Computed values

According to DFT-PBEsol, NaHgSe (space group C2/m) has a shortest Hg–X distance (X in the first shell) of 2.510 Å and a longest Hg bond length in the first coordination shell of 2.611 Å.